Simulation summary

* reaction Ru(Me-amd)2(CO)2* → Ru(CH3NC(CH3)NCH2)(Me-amd)(CO)2* + H* on Ru(10-15) precovered with 5.9 O per nm², 1.69 nm² cell, Me-amd: N,N'-dimethylacetamidinate: harmonic transition-state theory on optB88-vdW//rev-vdW-DF2 (remark: the same calculation in rev-vdW-DF2 missed its lab check on clean surfaces' barriers; the layer rearranges into a higher form than its reference, and a lower one may exist; the search may have missed a lower arrangement of the layer; may be too fast, as any rise to the separated fragments isn't counted) log10 of the forward rate constant in s⁻¹ at 200 °C 2.3, log10 of the forward rate constant in s⁻¹ at 300 °C 4.2, log10 of the forward rate constant in s⁻¹ at 400 °C 5.5, log10 of the reactive sticking coefficient at 300 °C, neglecting site blocking by the layer 0.0
* β-ZrF4(100) bearing one additional ZrF4 unit, reaction Zr* + 4 F* + 3 HBr(g) → ZrFBr3(g) + 3 HF(g) at the added Zr atom (originally bonded to 6 F), 1.54 nm² cell: HSE06-D3(BJ)//r²SCAN+rVV10 (remark: r2SCAN+rVV10 missed its lab check on which materials etch) overall ΔE per removed atom 1.97 eV
* amorphous La2Si2O7, reaction La-O + H2 → La-H + H-O of one molecule with one La-O bond, at one 2.53 Å bond picked as typical, with the attacked La bonded to 8 O, and the leaving O to 4 La at angles of 93°, 103° and 111° to the bond: transition-state theory on r²SCAN+rVV10 (remark: not checked against measurements; a learned potential made the glass; other bonds change too; the search is unsure in glasses with a metal; counted from a lower form of the glass; no tunnelling or back reaction) reaction rate per bond at 400 °C in equilibrium with a gas reservoir at 1 bar (log10 of the value in s⁻¹) -9.9, reaction rate per bond at 900 °C in equilibrium with a gas reservoir at 1 bar (log10 of the value in s⁻¹) -2.9
* gas-phase reaction MoO2Br2 + Si(NH2)4 → MoO2(NH2)Br + SiBr(NH2)3, second reactant: a molecular model of an amino group; surface modeled: silicon nitride: r²SCAN-D4//ωB97X-D3(BJ) (ωB97X-V for some structures) (remark: not checked against measurements; the saddle lies below the separated products; another of the model's groups binds in the highest saddle, which may lie too low; a lower saddle may exist) enthalpic barrier at 298 K from infinitely separated reactants along the singlet reaction path -0.9 kJ/mol
* 4H-CSi, vanadium substitutional on Si, in its lowest form at each charge: HSE06 (remark: not checked against measurements) V_rel (q = 0) 3.7 Å³, slope of the defect formation energy versus biaxial strain in the (001) plane (tensile positive) for charge state 0 -120 meV/%, strain derivative of the defect formation energy for uniaxial stress along [100] (tensile strain positive), charge state 0, minimum over defect orientations -54 meV/%, strain derivative of the defect formation energy for uniaxial stress along [100] (tensile strain positive), charge state 0, maximum over defect orientations -35 meV/%
* HfZrO4 in Pc, Sc on Hf's site next to a vacancy of O, on the O site with 2 Hf + 2 Zr neighbours at a mean 2.19 Å, net spin 0 μB at charge -1 and 1 μB at charge -2: DD-r²SCAN (remark: the pair isn't bound at some charges) (-/2-) thermodynamic transition level above the valence band edge 5.71 eV, (-/2-) thermodynamic transition level below the conduction band edge 0.62 eV
* H3PO4-assisted hydrolysis of the Si–N bond in the SiBN cluster model Si(NH2)3-NHBH2 in aqueous solution, 3 further explicit waters, etchant at 1 mol/L, associative path: r²SCAN-D4/SMD//B3LYP-D4 (remark: this method missed its lab check) Gibbs free energy of the reactant complex relative to the separated reactants at 25 °C -17.0 kJ/mol, first transition-state free energy referenced to the reactants at infinite separation (silicon–oxygen bond formation, 25 °C) 2.0 kJ/mol, ΔG(INT1, adduct) at 25 °C relative to separated reactants -29.1 kJ/mol, ΔG(separated reactants → TS2) at 25 °C with 2 H transfers in TS2 -29.6 kJ/mol, Gibbs free energy change from the separated reactants to the second intermediate, an adduct, at 25 °C -75.7 kJ/mol, Gibbs free energy of the third intermediate (adduct) relative to the separated reactants at 25 °C -63.5 kJ/mol
* Mo(N(CH3)2)4(NH3)(ads) → Mo(N(CH3)2)4(NH2)(ads) + H(ads) on the Mo/N-terminated β-Mo2N(001) surface: RPBE//rev-vdW-DF2 (remark: this method puts whole depositions too far uphill) energy of reaction with all species adsorbed separately -1.14 eV
* In-Ga-Zn oxide (amorphous, 10:1:1 metal atomic ratio), O atom (bonded to 4 In; 3.75 Å from the defect) at interstitial H (charge -1; as a hydroxyl; nearest metals Ga at 2.5 Å, In at 2.7 Å, In at 2.9 Å, In at 2.9 Å and In at 2.9 Å): r²SCAN (remark: such values missed their lab check; a learned potential made the glass; metals trap two of the electrons, and in HSE06 such forms are almost never as stable as charge +1) ¹⁷O quadrupole coupling C_Q (eQV_zz/h) 2.04 MHz, η (EFG) 0.48
* Si in Fd-3m, interstitial Ga at the 30° Shockley partial, Burgers vector 1/6⟨112⟩, line along ⟨110⟩, glide plane (111), core structure: glide set, with its core atoms paired along the line, one defect per 15.4 Å of line: r²SCAN (remark: this method missed its lab check) E_b to the dislocation (E_b > 0 attractive), E_F − E_VBM = 0.14 eV 1.44 eV, E_b to the dislocation (E_b > 0 attractive), E_F − E_VBM = 0.73 eV 1.55 eV
* perovskite CaTiO3 with 4 Ca replaced by La and 4 Ti by Sc in a supercell of 8 formula units, one quasi-random cell, stress-free, space group P1, pseudocubic axes a ≤ b ≤ c: r²SCAN+rVV10 (remark: not checked against measurements; the perovskite cell's tilts and polarity may come from its cation order) average M–X–M angle between connected octahedra 152.3 °, maximum lattice angle deviation from 90° 0.9 °
* In-Ga-Zn oxide (amorphous, 2:3:1 metal atomic ratio), Ga atom (bonded to 5 O; 3.05 Å from the defect) at an O vacancy (charge +2; the missing O was bonded to 1 In and 2 Ga; nearest metals Ga at 2.3 Å, Ga at 2.4 Å, In at 2.6 Å, Zn at 2.8 Å and Ga at 3.1 Å): r²SCAN (remark: not checked against measurements; a learned potential made the glass; includes a lasting rearrangement of the glass; without the cell's charged background, about 0.2 eV higher per unit of positive charge; with the core hole its sign may differ) initial-state chemical shift of the Ga 1s binding energy from its mean in the defect-free film 0.17 eV, initial-state ΔBE(Ga 1s) vs. the same atom without the defect -0.07 eV